| Crystal | Space group | Functional | Result |
|---|---|---|---|
| IrMnZr₂ | P4/mmm | DFT (r2SCAN) | absorptive part of the interband relative permittivity at 3 eV 13; absorptive part of the interband relative permittivity at 5 eV 12 |
| Cu₄Ga₃La₂Pt | P-4m2 | DFT (r2SCAN) | computed electronic band gap 0.00 eV |